According to r²SCAN+rVV10, a 3-atom Pd cluster on Si(111), with one CH3 on each top Si atom (remark: this method missed its lab check; reactions weren't searched for, so a lower one may exist) has an energy of the surface-bond-breaking configuration relative to the lowest-energy intact configuration of -5.43 eV.